gaseous Ti(OMe)4(OMe2), name: (dimethyl ether)tetramethoxotitanium / ωB97X-D3(BJ) / shortest Ti-O distance (center to ligand) 1.801 Å / longest Ti-O distance (center to ligand) 2.361 Å / smallest O-Ti-O angle 80 degrees / largest O-Ti-O angle 179 degrees